VNb6In [Pm-3, no. 200]
functional: PBEsol
N(E) within ~0.2 eV of E_F: 1.019 states/eV per atom
Hill-averaged shear modulus G_H: 72.03 GPa
Hill Young's modulus E_H: 190.5 GPa
elastic stiffness c11: 295.6 GPa
elastic stiffness c12: 120.0 GPa
elastic stiffness c44: 63.10 GPa